Computed values

Q: What does r²SCAN+rVV10 give for Y6FeTe2 [P-62m]?
A: The compression modulus is 59 GPa.